crystal  symmetry  functional  E_f [eV per atom]
Rh2ZnGe  P4/mmm  r2SCAN  -0.49